UNiGa5 (space group P4/mmm) by r2SCAN => mean Bader basin volume V_Bader of U 20.4 Å³, mean Bader basin volume V_Bader of Ni 14.1 Å³, mean Bader basin volume V_Bader of Ga 17.3 Å³
intermetallic Ba5Ga2Bi (space group I4/mcm, tetragonal) by r2SCAN => mean Bader basin volume V_Bader of Ba 35.9 Å³, mean Bader basin volume V_Bader of Ga 43.7 Å³, mean Bader basin volume V_Bader of Bi 62.6 Å³
C18H11BrCl2N2O (space group P-1, triclinic) by r2SCAN+rVV10 => mean Bader basin volume V_Bader of C 10.1 Å³, mean Bader basin volume V_Bader of H 6.0 Å³, mean Bader basin volume V_Bader of O 14.3 Å³, mean Bader basin volume V_Bader of N 19.5 Å³, mean Bader basin volume V_Bader of Br 34.8 Å³, mean Bader basin volume V_Bader of Cl 29.9 Å³
TiCoSi (space group P21/m) by r2SCAN => mean Bader basin volume V_Bader of Ti 9.8 Å³, mean Bader basin volume V_Bader of Co 13.4 Å³, mean Bader basin volume V_Bader of Si 15.4 Å³
lanthanum palladium arsenide La2Pd8As (space group Amm2, orthorhombic) by r2SCAN => mean Bader basin volume V_Bader of La 21.2 Å³, mean Bader basin volume V_Bader of Pd 18.5 Å³, mean Bader basin volume V_Bader of As 17.6 Å³
intermetallic Sc3Ni2Cu (space group P4/mmm, tetragonal) by r2SCAN => mean Bader basin volume V_Bader of Sc 11.1 Å³, mean Bader basin volume V_Bader of Ni 20.8 Å³, mean Bader basin volume V_Bader of Cu 21.3 Å³
intermetallic Sr2LaZn2 (space group P4/mbm, tetragonal) by r2SCAN => mean Bader basin volume V_Bader of Sr 24.0 Å³, mean Bader basin volume V_Bader of La 41.3 Å³, mean Bader basin volume V_Bader of Zn 36.7 Å³
intermetallic VAu (space group C2/m, monoclinic) by r2SCAN => mean Bader basin volume V_Bader of V 12.8 Å³, mean Bader basin volume V_Bader of Au 19.0 Å³